Computed values

HSE06 hybrid DFT predicts that thallous selenide (P-3m1) (cell parameters taken from In2Se) has a theoretical band gap Eg of 0.0 eV.